Calculated properties

| compound | space group | theory | calculated band gap [eV] |
|---|---|---|---|
| monoclinic W2Te3Se | Cm, No. 8 | HSE06 hybrid DFT | 1.26 |